Simulation summary

[r2SCAN+rVV10] a free-standing (-111) film of 2 cation layers cut from monoclinic (P21/c) Hf0.5Zr0.5O2, Hf and Zr in alternate planes, bare (remark: not checked against measurements; the k-mesh can miss a band edge): electron affinity from the bulk band edge for the surface with the higher vacuum level = 2.78 eV, electron affinity (EA) based on the bulk conduction band edge, on the side where the vacuum level is lower = 2.72 eV
[r2SCAN-D4//ωB97X-D3(BJ)] gaseous OsOCl2⁻, doublet, anion of: dichlorooxoosmium: ΔE_el(doublet → quartet) = 0.24 eV
[transition-state theory on optB88-vdW//r2SCAN+rVV10] amorphous TiO2 with 4.1 OH per nm², reaction O-H* + Ru(tmm)(CO)3 → O-Ru(CO)3(tmm·H)* (Ru(tmm)(CO)3 = tricarbonyl(trimethylenemethane)ruthenium) at a full inhibitor layer of bis(dimethylamino)dimethylsilane (bound by SiMe2(NMe2)2 + H* → SiC4H12N* + C2H7N; 2.0 per nm²), less one molecule per cell,, 1.46 nm² cell, gas at 10 Pa (remark: not checked against measurements; one patch of a glass that a learned potential made; with estimated vibrations): Arrhenius E_a of the reaction from the adsorbed state at 250 °C = 1.07 eV, log10 of the first-order rate constant for reaction of the adsorbed species, in s⁻¹, at 250 °C = 2.5, decadic logarithm of the reverse reaction rate constant, k in s⁻¹, at 250 °C = 2.7, lg(r_f / s⁻¹) per site, reverse reaction excluded, T = 250 °C = -2.9
[transition-state theory on rev-vdW-DF2//r2SCAN+rVV10] clean (100) surface of copper, HfCl4 adsorbed on a full inhibitor layer of (dimethylamino)trimethylsilane (bound by SiMe3(NMe2) → SiC5H14N* + ½ H2; 2.0 per nm²), surface cell area 1.01 nm² (remark: not checked against measurements; it binds more strongly between the inhibitors; rates may be too high at low temperature; with estimated vibrations): molecular desorption activation energy from the local Arrhenius slope at 250 °C = 0.64 eV, log10 of the rate coefficient for molecular desorption in s⁻¹ at 150 °C = 8.3, log10 of the rate coefficient for molecular desorption in s⁻¹ at 250 °C = 9.8, log10 of the rate coefficient for molecular desorption in s⁻¹ at 350 °C = 10.7
[HSE06] isolated copper adatom on an unsupported 2H-WS2 monolayer (remark: not checked against measurements): binding energy of the free neutral atom to the sheet (positive if bound) = 0.62 eV
[transition-state theory on HSE06-D3(BJ)//r2SCAN+rVV10] non-crystalline HfO2 with 6.7 surface OH groups per square nanometer, tetrakis(dimethylamido)hafnium adsorbed on a full inhibitor layer of butylamine (bound by BuNH2 + OH* → C4H10N* + H2O; 4.2 per nm²), surface cell area 1.19 nm², p = 10 Pa (remark: not checked against measurements; one patch of a glass that a learned potential made; with estimated vibrations): log10 of the equilibrium fractional coverage by the intact molecule at 250 °C, ignoring reactions = -8.6
[r2SCAN] Si (space group Fd-3m), ordered alloy with Ge on 1 of 8 Si sites, neutral Si7Ge cell of symmetry P-43m, in shear on (111) along [11-2], other stresses relaxed: Si-Ge bond length (most elongated bond of this type) under a shear strain of 38.5% = 2.480 Å, Si-Ge bond length (most elongated bond of this type) under a shear strain of 42% = 2.493 Å, Si-Ge bond length (most elongated bond of this type) under a shear strain of 45.5% = 2.500 Å
[ωB97X-D3(BJ)] MoCl5 + H2O2 → Mo(OOH)Cl4 + HCl (gas-phase protonolysis): entropy of reaction at 298 K and 1 bar = -22.4 J/(mol K), change in zero-point energy on reaction = -8.0 kJ mol⁻¹
[r2SCAN+rVV10 with PBEsol's Born charges and ε∞] anatase-phase TiO2 with 1 Ba substituted for Ti and 2 H inserted interstitially in a cell of 16 formula units, lowest-energy config. found, stress = 0, SG C2, ideal anatase axes, a ≤ b, single domain, const. strain, T = 0 K (remark: this method missed its lab check): mean static relative permittivity = 37.6, ε_a(0) = 41.9, static relative permittivity along the b axis = 41.9, static dielectric constant along c = 28.9
[r2SCAN + Boltzmann transport with a constant mean free path] Sc4Rh7Ge6 (space group Im-3m), r2SCAN structure (remark: not checked against measurements): [ρ(B) − ρ(0)]/ρ(0) (orbital, B ⊥ J, mean of three axes, Bλ = 100 T nm) = 2.5 %, [ρ(B) − ρ(0)]/ρ(0) (orbital, B ⊥ J, mean of three axes, Bλ = 1000 T nm) = 53 %, orbital magnetoresistance with field parallel to current (average of three axes, B times mean free path = 100 T nm) = 1.3 %, orbital magnetoresistance with field parallel to current (average of three axes, B times mean free path = 1000 T nm) = 19 %
[r2SCAN] gold dialuminide (AuAl2) (space group Fm-3m), hydrogen trapped by the gold vacancy, H at a site neighboring 4 Al (remark: rough, from a coarse k-mesh): defect relaxation volume = -9.7 Å^3
[TASK on r2SCAN geometries] InGaZnO4 (R3m) with Zr on 25% of the Ga sites (3.1×10²¹ cm⁻³), crystal with Ga and Zn in separate layers, periodic array of neutral dopants, at the undoped r2SCAN lattice, no spin-orbit coupling (remark: not checked against measurements): band velocity at the Fermi surface normalized to the undoped band's (corrected for the dopant array's band folding) = 1.03, spectral weight of the unfolded band at the Fermi surface = 89 %, Zr band character at E_F = 2.1 %, wavefunction weight of the undoped band on the replaced atom at k_F = 4.8 %
[r2SCAN+rVV10] β-Si3N4(0001) with 6.0 NH2 and 6.0 NH per nm², band of the antisymmetric deformation of CH3 bonded to O (mixed with the antisymmetric deformation of CH3 bonded to C; 2 modes per cell) at the reacting site after the step N-H* + Hf(MeCp)2Me(OMe) → N-Hf(MeCp)2(OMe)* + CH4, 1.5 nm² cell (remark: the product may have lower forms): fraction of the band's vibrational character from the assigned motion = 47 %
[rev-vdW-DF2] dissociation of adsorbed RuH2(PF3)3 into RuH(PF3)3* and H* on Al-terminated RuAl(100) (remark: this method puts whole depositions too far uphill): reaction energy for separately adsorbed reactants and products = -0.89 eV
[r2SCAN] wurtzite-structure AlN containing 16.7 at.% magnesium and 16.7 at.% germanium relative to total cations, fully relaxed Al32Mg8Ge8N48 supercell, one special quasi-random structure: stiffened longitudinal acoustic velocity along c = 9.92 km/s
[optB88-vdW//rev-vdW-DF2] Mo/N-terminated β-Mo2N(001) with adsorbed NH (remark: the same calculation in rev-vdW-DF2 missed its lab check): formation energy w.r.t. NH3(g) + H2(g) = -0.90 eV
[r2SCAN] Si substituting for Ni at the metastable form of the coincidence interface of Si-terminated NiSi2(111) with N-terminated TiN(111), antisite occupying an Ni site 1.9 Å from the interface plane, one per 0.88 nm², surface cells matched 7:12, rotated by 10.9°, TiN strained -2.8% and -2.8% (remark: not checked against measurements; an idealized interface, with no sites tried inside the TiN; the clean interface may be only metastable; the antisite atom relaxes over 1 Å off that site): energy of the segregated solute minus that of the solute on a substitutional site in bulk NiSi2 = -0.73 eV
[r2SCAN+rVV10] amorphous SiO2 with 4.1 OH per nm², loss peak (mostly the O-H stretch of weakly hydrogen-bonded OH bonded to Si; the lower in wavenumber of 2 such) in the infrared difference spectrum (after less before, reacting groups only, field normal to the surface, 20 cm-1 line width) of the step O-H* + O-HfCl3* → (O)2HfCl2* + HCl (earlier: HfCl4 binds at O-H and loses Cl as HCl), 1.5 nm² cell (remark: such values missed their lab check in r2SCAN+rVV10; one small patch, and a learned potential made the glass; the product may have lower forms): harm. freq. = 3719 cm⁻¹
[r2SCAN on HSE06 geometries] aluminium nitride (AlN), point defect As_N, +1 charge state, S = 1/2, near-C3v symmetry: sum of Al atomic spin populations = 0.14 electrons, sum of As atomic spin populations = 0.47 electrons, sum of N atomic spin populations = 0.39 electrons
[r2SCAN with half a core hole] amorphous In-Ga-Zn oxide (In:Ga:Zn = 3:1:1), O atom (neighbours In at 2.01 Å (which has 5 O), In at 2.07 Å (5 O), In at 2.08 Å (6 O); 2.83 Å from the defect) at an O vacancy (charge 0; the missing O was bonded to 3 In; nearest metals In at 1.7 Å, In at 1.8 Å, In at 2.2 Å, In at 3.2 Å and Ga at 3.6 Å), 1 eV broadening, energy scale calibrated to ZnO's measured peak (remark: not checked against measurements; a learned potential made the glass): O K-edge absorption cross section at the 1st of 3 peaks = 0.89 Mb, oxygen K-edge photoabsorption cross section at peak 2 of 3 = 0.78 Mb, O K-edge XAS peak height (absolute cross section, 3rd of 3 peaks) = 0.89 Mb
[r2SCAN] amorphous InGaZnO4 with a low mass density of 5.53 g cm⁻³, O atom (bonded to 2 In, 1 Ga and 1 Zn at 2.02 to 2.13 Å), quenched structure 6, no defects (remark: such values missed their lab check; a learned potential made the glass): ¹⁷O C_Q = -2.46 MHz, EFG asymmetry parameter η = 0.37
[r2SCAN] monoclinic (P21/c) Hf0.75Zr0.25O2 with La on 6.25% of the cation sites and compensating vacancies on 1.56% of the O sites, stress-free, one quasi-random Hf23Zr7La2O63 cell (remark: not checked against measurements): smallest pseudocubic lattice constant = 5.146 Å, median of the three pseudocubic lattice parameters = 5.236 Å, largest pseudocubic lattice parameter = 5.317 Å
[DD-r2SCAN] monoclinic gallium sesquioxide, point defect N_i, net spin moment: 1 μB for charge +2, 2 μB for charge +1, metastable defect configuration for charge +2 (remark: such values missed their lab check): spectral width of the emission at T = 0 K (e⁻ capture, initial q = +2) = 0.51 eV
[PBEsol] tetragonal ZrO2 in P42/nmc with Ge at 6.25% of the cation sites and uncompensated O vacancies at 1.56% of the O sites, fully relaxed Zr30Ge2O63 supercell, one special quasi-random structure (remark: the same calculation in r2SCAN+rVV10 missed its lab check): tr(ε^S)/3 (static, relative) = 42.4, smallest principal value of ε_r^S (static) = 21.6, second-largest principal static permittivity at constant strain = 52.0, ε_max^S (static, largest principal value) = 53.6
[optB88-vdW//rev-vdW-DF2] Nb(N(CH3)2)* on Si-terminated NbSi2(10-12) (remark: the same calculation in rev-vdW-DF2 missed its lab check): E_f (vs. Nb(s), CH4(g), NH3(g), H2(g)) = 0.64 eV
[r2SCAN with semicore states] amorphous In-Ga-Zn-O (In:Ga:Zn = 1:3:6), Zn atom (bonded to 4 O at 1.86 to 2.28 Å), quenched structure 1, no defects (remark: such values missed their lab check; a learned potential made the glass): ⁶⁷Zn NQCC (C_Q) = 44.8 MHz
[r2SCAN+rVV10] one Li atom on free-standing monolayer 1T-HfS2 with two S vacancies, one in each face and as close as they can be (remark: this method missed its lab check): transition-state energy relative to the isolated atom, for passage through the sheet = -0.52 eV, transition-state energy for passing through the sheet, relative to bulk Li = 1.10 eV, energy difference between the penetration transition state and an adatom on the pristine sheet, positive if the transition state is higher = 2.31 eV
[PBE0-D3(BJ)] gaseous Al(NMe2)2: dipole moment μ = 0.51 D, energy of the highest occupied molecular orbital = -5.34 eV, theoretical energy difference between the LUMO and the HOMO = 3.35 eV, zero-point energy (ZPE) = 430.8 kJ mol⁻¹, standard molar entropy at 298 K = 413 J/(mol K), strongest IR band position (harmonic) = 2974 cm⁻¹
[r2SCAN+rVV10] one helium atom on suspended monolayer 1H-MoS2 with a single top-side sulfur vacancy (remark: r2SCAN+rVV10 missed its lab check on the few such cases measured): energy at the translocation transition state relative to the isolated gas species and membrane = 5.18 eV, adsorption energy (in its physisorption well on the upper side, negative if bound) = -0.021 eV, barrier to pass through the sheet from its physisorption well on the upper side = 5.20 eV
[HSE06] host O atom near the interface of a-Al2O3 on a-InGa3Zn2O8, 6.5 Å into the amorphous InGa3Zn2O8 from interface 2, total charge +1, reaction: O-H → H on another O, sought towards the channel's middle (remark: one path at one site in one model; not checked against measurements): activation energy of the reverse reaction = 0.40 eV
[ωB97X-D3(BJ)] intermediate in the gas-phase ligand-exchange reaction ZnCl2 + Al(CH3)3 → Zn(CH3)Cl + Al(CH3)2Cl, singlet state, old and new bonds both present: entropy with respect to the infinitely separated reactants (298 K, 1 bar) = -152.5 J/(mol K), overall charge on the first reactant's atoms by Hirshfeld (stockholder) partitioning = 0.01 e
[r2SCAN-D4//PBE0-D3(BJ)] gas-phase reaction AlMe2(OiPr) → AlMe2(OH) + propene (remark: not checked against measurements): enthalpy change of the reaction at 298 K = 61.6 kJ mol⁻¹